1. NaLi6Pb8Cl24 (P-1), (01-1)-oriented surface: r²SCAN surface energy γ 0.19 J/m²
2. TaNb3N4 (P-6m2), (11-20) surface: r²SCAN surface energy γ 3.16 J/m²